Calculated properties

Within binary-encounter-Bethe (BEB) theory on Hartree-Fock orbitals with an ωB97M-V threshold, gaseous GeFBr3 (name: tribromofluorogermane) (remark: not checked against measurements) is found to have a 12 eV total electron ionisation (EI) cross-section of 0.107 Å², a 15 eV total electron ionisation (EI) cross-section of 1.92 Å², a 20 eV total electron ionisation (EI) cross-section of 5.43 Å², a 30 eV total electron ionisation (EI) cross-section of 10.0 Å², a 50 eV total electron ionisation (EI) cross-section of 13.6 Å² and a 70 eV total electron ionisation (EI) cross-section of 14.1 Å².

Within binary-encounter-Bethe (BEB) theory on Hartree-Fock orbitals with an ωB97M-V threshold, gaseous RhO(OH)2 (name: dihydroxooxorhodium) (remark: not checked against measurements; Hartree-Fock's electronic state may differ from DFT's) is found to have a 12 eV total electron ionisation (EI) cross-section of 0.135 Å², a 15 eV total electron ionisation (EI) cross-section of 0.597 Å², a 20 eV total electron ionisation (EI) cross-section of 2.12 Å², a 30 eV total electron ionisation (EI) cross-section of 4.92 Å², a 50 eV total electron ionisation (EI) cross-section of 7.67 Å² and a 70 eV total electron ionisation (EI) cross-section of 8.67 Å².

Within binary-encounter-Bethe (BEB) theory on Hartree-Fock orbitals with an ωB97M-V threshold, gaseous SnCl3(NSi2H6) (name: trichloro(disilylamido)tin) (remark: not checked against measurements) is found to have a 12 eV total electron ionisation (EI) cross-section of 0.256 Å², a 15 eV total electron ionisation (EI) cross-section of 2.02 Å², a 20 eV total electron ionisation (EI) cross-section of 7.32 Å², a 30 eV total electron ionisation (EI) cross-section of 14.7 Å², a 50 eV total electron ionisation (EI) cross-section of 20.3 Å² and a 70 eV total electron ionisation (EI) cross-section of 21.2 Å².

Within binary-encounter-Bethe (BEB) theory on Hartree-Fock orbitals with an ωB97M-V threshold, gaseous GeF2(OH) (name: difluoro(hydroxo)germanium) (remark: not checked against measurements) is found to have a 12 eV total electron ionisation (EI) cross-section of 0.0771 Å², a 15 eV total electron ionisation (EI) cross-section of 0.240 Å², a 20 eV total electron ionisation (EI) cross-section of 0.981 Å², a 30 eV total electron ionisation (EI) cross-section of 2.91 Å², a 50 eV total electron ionisation (EI) cross-section of 4.93 Å² and a 70 eV total electron ionisation (EI) cross-section of 5.74 Å².

gaseous WF2Cl4 (name: tetrachlorodifluorotungsten) was studied in binary-encounter-Bethe (BEB) theory on Hartree-Fock orbitals with an ωB97M-V threshold (remark: not checked against measurements; Hartree-Fock's electronic state may differ from DFT's), where its 12 eV total electron ionisation (EI) cross-section equals 0.0496 Å², its 15 eV total electron ionisation (EI) cross-section equals 0.994 Å², its 20 eV total electron ionisation (EI) cross-section equals 4.32 Å², its 30 eV total electron ionisation (EI) cross-section equals 9.82 Å², its 50 eV total electron ionisation (EI) cross-section equals 14.8 Å² and its 70 eV total electron ionisation (EI) cross-section equals 16.2 Å².

Within binary-encounter-Bethe (BEB) theory on Hartree-Fock orbitals with an ωB97M-V threshold, gaseous RuF2 (name: ruthenium difluoride) (remark: not checked against measurements; Hartree-Fock's electronic state may differ from DFT's) is found to have a 12 eV total electron ionisation (EI) cross-section of 0.0553 Å², a 15 eV total electron ionisation (EI) cross-section of 0.264 Å², a 20 eV total electron ionisation (EI) cross-section of 1.27 Å², a 30 eV total electron ionisation (EI) cross-section of 3.22 Å², a 50 eV total electron ionisation (EI) cross-section of 5.15 Å² and a 70 eV total electron ionisation (EI) cross-section of 5.92 Å².

gaseous NbO2Cl (name: chlorodioxoniobium) was studied in binary-encounter-Bethe (BEB) theory on Hartree-Fock orbitals with an ωB97M-V threshold (remark: not checked against measurements; Hartree-Fock's electronic state may differ from DFT's), where its 12 eV total electron ionisation (EI) cross-section equals 0.148 Å², its 15 eV total electron ionisation (EI) cross-section equals 0.965 Å², its 20 eV total electron ionisation (EI) cross-section equals 3.16 Å², its 30 eV total electron ionisation (EI) cross-section equals 6.16 Å², its 50 eV total electron ionisation (EI) cross-section equals 8.80 Å² and its 70 eV total electron ionisation (EI) cross-section equals 9.61 Å².

Within binary-encounter-Bethe (BEB) theory on Hartree-Fock orbitals with an ωB97M-V threshold, gaseous CFBr3 (name: tribromofluoromethane) (remark: not checked against measurements) is found to have a 12 eV total electron ionisation (EI) cross-section of 0.303 Å², a 15 eV total electron ionisation (EI) cross-section of 2.11 Å², a 20 eV total electron ionisation (EI) cross-section of 5.27 Å², a 30 eV total electron ionisation (EI) cross-section of 9.44 Å², a 50 eV total electron ionisation (EI) cross-section of 12.8 Å² and a 70 eV total electron ionisation (EI) cross-section of 13.4 Å².

gaseous SnCl(OH) (name: chloro(hydroxo)tin) was studied in binary-encounter-Bethe (BEB) theory on Hartree-Fock orbitals with an ωB97M-V threshold (remark: not checked against measurements), where its 12 eV total electron ionisation (EI) cross-section equals 0.294 Å², its 15 eV total electron ionisation (EI) cross-section equals 1.45 Å², its 20 eV total electron ionisation (EI) cross-section equals 3.52 Å², its 30 eV total electron ionisation (EI) cross-section equals 6.21 Å², its 50 eV total electron ionisation (EI) cross-section equals 8.24 Å² and its 70 eV total electron ionisation (EI) cross-section equals 8.58 Å².

gaseous OsO2F2 (name: difluorodioxoosmium) was studied in binary-encounter-Bethe (BEB) theory on Hartree-Fock orbitals with an ωB97M-V threshold (remark: not checked against measurements; Hartree-Fock's electronic state may differ from DFT's), where its 12 eV total electron ionisation (EI) cross-section equals 0.0568 Å², its 15 eV total electron ionisation (EI) cross-section equals 0.246 Å², its 20 eV total electron ionisation (EI) cross-section equals 1.05 Å², its 30 eV total electron ionisation (EI) cross-section equals 3.55 Å², its 50 eV total electron ionisation (EI) cross-section equals 6.27 Å² and its 70 eV total electron ionisation (EI) cross-section equals 7.41 Å².

Within binary-encounter-Bethe (BEB) theory on Hartree-Fock orbitals with an ωB97M-V threshold, gaseous BMe2(OCH2CF3) (name: dimethyl(2,2,2-trifluoroethoxy)borane) (remark: not checked against measurements) is found to have a 12 eV total electron ionisation (EI) cross-section of 0.112 Å², a 15 eV total electron ionisation (EI) cross-section of 0.586 Å², a 20 eV total electron ionisation (EI) cross-section of 2.90 Å², a 30 eV total electron ionisation (EI) cross-section of 7.62 Å², a 50 eV total electron ionisation (EI) cross-section of 12.5 Å² and a 70 eV total electron ionisation (EI) cross-section of 14.2 Å².

Within binary-encounter-Bethe (BEB) theory on Hartree-Fock orbitals with an ωB97M-V threshold, gaseous SiOCl2 (name: dichlorooxosilicon) (remark: not checked against measurements) is found to have a 12 eV total electron ionisation (EI) cross-section of 0.124 Å², a 15 eV total electron ionisation (EI) cross-section of 0.760 Å², a 20 eV total electron ionisation (EI) cross-section of 2.92 Å², a 30 eV total electron ionisation (EI) cross-section of 6.17 Å², a 50 eV total electron ionisation (EI) cross-section of 8.96 Å² and a 70 eV total electron ionisation (EI) cross-section of 9.65 Å².